{"compound": "KNa₂CrO₄", "space_group": "I-42m", "system": "Sr_K, 1 out of 4", "method": "DFT (PBEsol)", "mean density of states in a window of roughly ±0.4 eV centred on EF [states/eV per atom]": 0.322, "spin polarization P close to the Fermi level [%]": 99.76, "net spin magnetization integrated over the cell [μB]": 5, "highest spin moment of any atom [μB]": 0.967}
{"compound": "Mg₃Al₂Cd₁₆Te₂₁", "space_group": "Cm", "system": "close dopant pair", "method": "r2SCAN+SOC", "remark": "doubtful: it includes the strain energy of another functional's geometry", "pair interaction energy (negative = attractive) [eV]": -0.183}